Simulation summary

DFT-HSE06 run on cubic InCoSb (#216), Ni_Co, 1 in 8 finished: substitution energy = -1.25 eV